We ran DFT (r2SCAN) on monoclinic strontium indate (SrIn2O4) (P2_1/m) and found that its mean distance from Sr to its 7 nearest neighbours is 2.668 Å.